gaseous CoCp(NMe3), name: (cyclopentadienyl)(trimethylamine)cobalt; G0W0@ωB97X-D3(BJ)//ωB97X-D3(BJ) (remark: not checked against measurements); binding energy of occupied level 19 (counted from the highest, with levels of like energy grouped) 16.7 eV; binding energy of occupied level 20 (counted from the highest, with levels of like energy grouped) 16.9 eV; binding energy of occupied level 21 (counted from the highest, with levels of like energy grouped) 17.2 eV; binding energy of occupied level 22 (counted from the highest, with levels of like energy grouped) 20.7 eV; binding energy of occupied level 23 (counted from the highest, with levels of like energy grouped) 21.4 eV; binding energy of occupied level 24 (counted from the highest, with levels of like energy grouped) 23.7 eV
the gas-phase ligand exchange Ni(CH2CHCH2)Cp + SiCl4 → NiCpCl + SiCl3CH2CHCH2; ωB97X-D3(BJ); Ni-Cl distance (new bond in the first product) 2.10 Å; Ni-Cl Mayer bond order (new bond in the first product) 1.02; Hirshfeld charge on the Ni in the first product 0.26 e; Si-C distance (new bond in the second product) 1.85 Å; Si-C Mayer bond order (new bond in the second product) 1.10; Hirshfeld charge on the Si in the second product 0.36 e
Ru(10-10) surface carrying 13.1 adsorbed nitrogen atoms per nm², with no termination before adsorption, periodic surface cell, 0.92 nm² in area; rev-vdW-DF2//r²SCAN+rVV10 (remark: a rebuilt layer, which a real surface needn't reach; r2SCAN+rVV10 missed its lab check on level shifts; r2SCAN+rVV10's magnetism here may be an artefact); work function 5.14 eV; change in work function from the unmodified surface 0.12 eV
magnesium oxide, Sc_Mg-Sc_Mg pair, charge 0, spin 1, about D2h symmetry, nucleus: Sc with 6 O at 2.17 to 2.25 Å, part of the defect and with the most spin, mean of 2 alike; PBEsol on HSE06 geometries (remark: transition-metal guests' couplings missed their lab check; the orbital term is left out, and may be large); isotropic ⁴⁵Sc hyperfine coupling a 1.50 MHz; axial ⁴⁵Sc hyperfine coupling b (A∥ = a + 2b) 12.1 MHz
a-SiO2/a-InGaZnO4 stack (model 2), In atom (bonded to 5 O at 2.07 to 2.48 Å and 1 N at 2.12 Å; bonded to the added N; 0.3 Å into the amorphous InGaZnO4 from the interface) at an O vacancy with added N (charge +1; 1.6 Å into the amorphous SiO2 from the interface) in a stack; r²SCAN ΔSCF on HSE06 geometries (remark: atoms' shifts narrowly missed their lab check; one small model of the interface); core-level In 3d binding-energy shift (relative to the mean line inside the amorphous InGaZnO4 without the defect) 0.44 eV
C diffusion along the Σ27 (115)[1-10] symmetric tilt grain boundary in fcc Cu; RPBE (remark: the same calculation in r2SCAN missed its lab check); activation energy including any defect formation (along [1-10]) 0.34 eV; activation energy including any defect formation (along [55-2]) 1.33 eV; activation energy in the easiest direction minus the bulk's -0.72 eV; activation energy in the easiest direction minus the bulk's, plus the segregation energy -1.12 eV
a-InGaZnO (In:Ga:Zn = 3:1:1), O atom (bonded to 1 In and 2 Ga; 2.30 Å from the defect) at interstitial H (charge -1; as a hydroxyl; nearest metals Ga at 2.4 Å, In at 2.5 Å, In at 2.6 Å, Ga at 2.9 Å and In at 3.1 Å); r2SCAN meta-GGA (remark: not checked against measurements; a learned potential made the glass; it may ionize in a larger cell; metals trap two of the electrons, and in HSE06 such forms are almost never as stable as charge +1; includes a lasting rearrangement of the glass; without the cell's charged background, about 0.2 eV higher per unit of positive charge; with the core hole its sign may differ); initial-state O 1s binding-energy shift (relative to its element's mean in the defect-free film) -0.35 eV; initial-state O 1s binding-energy shift (relative to the same atom without the defect) -0.01 eV
interstitial O in amorphous Ga-Zn oxide (Ga:Zn = 2:1), at a site where it rests at charge 0 as a peroxide ion, with O bonded to Ga at 1.95 Å, Zn at 2.03 Å, Ga at 2.03 Å, and O bonded to Ga at 1.99 Å, Zn at 2.22 Å; HSE06 hybrid DFT (remark: a learned potential made the glass; not checked against measurements, and a related check on crystals missed; a single hole may be bound too weakly; one site in one model; a lower form of another sort isn't counted); transition level below conduction band (0/-1) 1.13 eV; transition level above valence band (0/-1) 2.02 eV
baddeleyite (zirconium dioxide), Ti_Zr-O_i pair, charge +1, spin 1/2, about C1 symmetry, nucleus: O with 3 Zr at 2.05 to 2.15 Å and 1 O at 2.36 Å, 2.36 Å from the atom with the most spin; HSE06 hybrid DFT; principal ¹⁷O hyperfine value (smallest in size) -5.56 MHz; principal ¹⁷O hyperfine value (middle in size) -5.95 MHz; principal ¹⁷O hyperfine value (largest in size) -46.6 MHz; core-polarization part of the isotropic ¹⁷O hyperfine coupling 11.4 MHz
•N≡Ga2Al dangling bond with an added F, near the interface of SiO2 on polar-face Al0.25Ga0.75N, in the Al0.25Ga0.75N, 1.1 Å away from interface 2 with SiO2, nitrogen face (000-1); HSE06 hybrid DFT (remark: one site in one model; the passivant doesn't stay bonded at the defect; the defect moves or rebonds away from this site); net spin moment (charge state -1) 1 μB; length of the F atom's shortest bond, to Si (charge state -1) 1.783 Å; intrinsic atomic orbital (IAO) charge of the F atom (charge state -1) -0.53 e; largest Hirshfeld spin of one atom, on N (charge state -1) 0.75 μB
bare Mo(110) surface, surface Mo atom (bonded to 10 Mo, and to 2 C and Ni of the adsorbate; 0.1 Å above the adsorbate-free surface's top heavy atom; one of 2 alike) beside reacted NiCp2 (split into C10H9Ni (on Mo) and H (on Mo)), coverage 0.89 × 10¹⁴ cm⁻²; r²SCAN on r²SCAN+rVV10 geometries (remark: other products may be lower); Bader charge of Mo (ground state) 0.30 e; Bader charge of Mo (with the core hole, counting its charge) -0.15 e; range of the initial-state Mo 3d5/2 shifts over the like atoms (highest less lowest) 0.07 eV
a-InGaZnO (In:Ga:Zn = 5:1:3), In atom (bonded to 6 O; 3.31 Å from the defect) at an O vacancy (charge +2; the missing O was bonded to 2 In and 2 Zn; nearest metals In at 2.1 Å, Zn at 2.4 Å, In at 2.5 Å, Zn at 2.7 Å and Zn at 2.9 Å); r2SCAN meta-GGA (remark: not checked against measurements; a learned potential made the glass; includes a lasting rearrangement of the glass; without the cell's charged background, about 0.2 eV higher per unit of positive charge; with the core hole its sign may differ); initial-state In 1s binding-energy shift (relative to its element's mean in the defect-free film) 0.21 eV; initial-state In 1s binding-energy shift (relative to the same atom without the defect) 0.05 eV
aminated monoclinic HfO2(001), with 3.8 bridging NH2 and 3.8 bridging OH per nm², O atom (bonded to O, and to N of the surface) of intact adsorbed O3, coverage 0.95 per nm²; HSE06 ΔSCF on r²SCAN+rVV10 geometries (remark: its lab check passed, but had no case like this; the surface is metastable, as it has a lower form; at best metastable, as a reacted form is lower; a bond of the surface opens; less sure, as electrons probably drifted into a level that the hole pulls down); core-level O 1s binding energy (from the vacuum level of the adsorbate-free surface, calibrated to one measured line) 538.63 eV; core-level O 1s binding-energy shift (relative to the substrate's own line) 3.93 eV
the gas-phase abstraction TaH3Cp2 + O → TaH2Cp2 + OH; PW6B95-D3(BJ)//ωB97X-D3(BJ) (remark: the same calculation in ωB97M-V missed its lab check on transition metals' reaction enthalpies; strong spin-orbit coupling is left out); reaction enthalpy at 298 K -162.9 kJ/mol
Mn substituting for Al at the coincidence interface of Al3Sc(111) with two sheets of graphene, one solute atom per 0.87 nm², matched at 3:16 surface cells, rotated by 30°, graphene strained by 1.8% and 1.8%; rev-vdW-DF2 (remark: the same calculation in r2SCAN missed its lab check; an idealized interface, with no sites tried inside the graphene); Rice-Wang change in the work of separation per solute atom (negative if embrittling) (solute on the Al3Sc fracture surface) 0.03 eV
β-Si3N4(10-10) with 4.5 NH2 and 4.5 NH per nm², etch step (*N)2SiF2 + HF(g) + H2O(g) → (*N)SiF3 + *NH + H2O(g) (HF breaking the Si-N back bond, with H2O as the proton's relay; once the site has reacted with 1 HF), 1.32 nm² cell; r²SCAN+rVV10; highest occupied level of the slab (before the step, relative to vacuum) -4.94 eV; lowest unoccupied level of the slab (before the step, relative to vacuum) -0.83 eV; change in the cell's outward dipole (at the transition state, from the surface before the step) -0.55 e Å